Formula  Space group  Functional  Remark  Result
CrFe<sub>3</sub>  R-3m  PBEsol  -  density of states within about 0.2 eV of the Fermi level 1.059 states/eV per atom; mean Fermi velocity 3.023 10⁵ m/s; spin polarisation near the Fermi level 25.55 %; largest spin moment on one atom 2.083 μB
AlInMn<sub>2</sub>  P4/mmm  LDA  -  density of states within about 0.2 eV of the Fermi level 0.494 states/eV per atom; mean Fermi velocity 3.815 10⁵ m/s; spin polarisation near the Fermi level -26.40 %
Co<sub>3</sub>CuRu<sub>3</sub>  R3m  PBEsol+DMFT  -  largest lasting moment of a d shell in the paramagnet 0.640 μB; largest instantaneous moment of a d shell 1.625 μB; mass enhancement of the quasiparticles 1.662
Ag<sub>5</sub>Cu  P4/mmm  PBEsol  without LO-TO splitting  highest zone-center phonon frequency 200 cm-1